DFT results

hybrid DFT (HSE06) gives Cd1 O2 S1 Se1 Zn3 in P1 a theoretical energy band gap of 1.8 eV.